First-principles data

compound  space group  functional  volume [Å³/atom]
Cu2ZnPbS2Se2  Fmm2  GGA-PBEsol  21.7